DFT results

[revPBE0] Li3Nb2VCo3Al3 (space group #44): cell volume per atom = 12.5 Å³ per atom
[Stillinger-Weber (force field)] CdHg3Se2STe (space group #8): cell volume per atom = 28.6 Å³ per atom